Calculations on Al₃Ag (space group Pm3̄m) with PBE+D3 yield a density of states within about 0.2 eV of the Fermi level of 0.336 states/eV per atom and a mean Fermi velocity of 13.13 10⁵ m/s. With PBE+D3(BJ), we obtain for the (010) facet of AgCuS₂ (space group P2₁/c) (9.5 Å film) a density of states within about 0.2 eV of the Fermi level of 0.690 states/eV per atom. With PBEsol, we obtain for AgInTe₂ (space group R3̄m) a density of states within about 0.2 eV of the Fermi level of 0.536 states/eV per atom and a mean Fermi velocity of 6.517 10⁵ m/s. With PBE, we obtain for the (001) facet of AuCuSn₂ (space group Pnnm) (8.7 Å film) a density of states within about 0.2 eV of the Fermi level of 0.377 states/eV per atom. Calculations on the (001) facet of Cu2Sb-type MnAlGe (17.5 Å film) with PBEsol yield a density of states within about 0.2 eV of the Fermi level of 0.514 states/eV per atom and a largest spin moment on one atom of 1.992 μB. Calculations on the (110) surface of Ti2HfCN2 (space group I4/mmm) (8.8 Å film) with PBEsol yield a density of states within about 0.2 eV of the Fermi level of 0.298 states/eV per atom. Calculations on the (112̄0) facet of MoRu (space group P6̄m2) (8.2 Å film) with PBE yield a density of states within about 0.2 eV of the Fermi level of 1.017 states/eV per atom. With LDA, we obtain for the (110) facet of L10 NiFe (5.2 Å film) a density of states within about 0.2 eV of the Fermi level of 1.090 states/eV per atom, a spin polarisation near the Fermi level of -48.80 % and a largest spin moment on one atom of 2.827 μB. Calculations on a (001) film of In (about 12 Å thick) with PBE (remark: doubtful) yield a density of states within about 0.2 eV of the Fermi level of 0.482 states/eV per atom. Calculations on the (100) facet of VO₂(R) (4.5 Å film) with r2SCAN yield a density of states within about 0.2 eV of the Fermi level of 0.334 states/eV per atom, a spin polarisation near the Fermi level of 100 % and a largest spin moment on one atom of 0.820 μB. With PBEsol, we obtain for the (100) surface of WMo3C4 (space group Imm2) (7.2 Å film) (remark: doubtful) a density of states within about 0.2 eV of the Fermi level of 0.410 states/eV per atom. Calculations on the (11-20) surface of WSiC2 (space group R3m) (9.3 Å film) with r2SCAN yield a density of states within about 0.2 eV of the Fermi level of 0.359 states/eV per atom.